Simulation summary

DFT-r2SCAN gives Y$_{2}$Fe$_{2}$CSn$_{2}$ (010) (#12) (thickness t = 6.1 Å) (remark: doubtful) a γ$_{surf}$ of 1.39 J m⁻².
DFT-HSE06 predicts that the (110) surface of ZrTiCoPd (P4mm) (4.2 Å film) has a calculated energy band gap of 0.00 eV.